[DFT-PBE] TaSnS3Se, sheet, +4% biaxial strain in its plane: density of states N(E) averaged over approximately E_F ± 0.2 eV = 0.329 states/eV per atom
[RPBE] InP, +0.75% uniaxial strain along [110]: orientationally averaged effective hole mass (harmonic average) = 0.122 m₀; vs experimental value: unstrained InP (F-43m): hole mass = 0.64 m_e (weighted average)
[DFT-PBE] AlBSb2, sheet: conduction band minimum below the vacuum level = 4.23 eV
[DFT-r2SCAN] Al2Cu (space group P-3m1, No. 164), -1% biaxial strain in the (0001) plane: density of states N(E) averaged over approximately E_F ± 0.2 eV = 0.209 states/eV per atom, mean Fermi velocity ⟨v_F⟩ = 11.11 10⁵ m/s, energy difference ΔE with respect to the unstrained lattice = 2.054 meV per atom, mean in-plane stress σ_∥ (positive = tensile) = -2.310 GPa
[DFT-PBE] ScTi4TaGa8 (space group C2/m, No. 12): minimum first-shell distance around Ti = 2.694 Å, maximum first-shell bond length around titanium = 2.758 Å
[DFT-PBE] Mn6InSb (space group P-6m2, No. 187), spins alternating (0001) planes: magnetic moment = 0.02 μB/atom
[DFT-PBE] rock-salt HfB (space group Fm-3m, No. 225) (remark: without LO-TO splitting): highest-frequency Γ mode without LO–TO splitting = 452 cm-1
[DFT-PBE] SnWO5 (space group Pm, No. 6): cell parameter a = 3.826 Å, b = 3.802 Å, unit-cell parameter c = 6.835 Å, mass per unit volume = 6.452 g/cc, mean distance to the closest neighbouring atom = 1.910 Å, β (conventional cell) = 98.07 °